* C$_{2}$H$_{5}$ adsorbed on the (111) face of rhodium with an existing adlayer of 1.9 EtCp/nm², surface cell area 1.57 nm²: rev-vdW-DF2 smallest bond length between C of the adsorbate and Rh of the surface 2.09 Å, longest C-H bond length in the adsorbate 1.11 Å, internal C-C bond length of the adsorbate 1.52 Å